DFT results

We ran revM06 on As replacing Po (As$_{\mathrm{Po}}$) in Ba$_{2}$CdPoO$_{6}$ (Fm$\bar{3}$m, cubic) (sublattice concentration 1/4) (remark: doubtful: the moment doesn't fit the electron count, so bands are partly filled on this k-mesh) and found that its calculated widest gap near the Fermi level is 1.551 eV, its calculated gap between filled and empty levels is 0.000 eV, its net spin moment of the cell is 0.500 μB and its largest spin moment on one atom is 0.122 μB.
We ran N12 on the neutral Au self-interstitial (Au$_{\mathrm{i}}$) in AuCu$_{2}$Sn$_{3}$ (P$\bar{3}$m1, trigonal) (36 atoms per supercell, pure elements as reference) (remark: doubtful: it includes the strain energy of another functional's geometry) and found that its formation energy is 0.05 eV.